DFT results

Compound, System, Theory, Remark, "Stable defect charge at EF − EV = 0, with EV that of Si0.5Ge0.5 [e]", Equilibrium charge state with EF at the conduction band edge of Si0.5Ge0.5 [e]
F at an O vacancy near the interface of SiO2 with relaxed Si0.5Ge0.5(001), "0.0 Å deep in a-SiO2, measured from interface 1", TASK, one site in one model; shallow levels aren't counted; its depth differs with its charge, 1, -1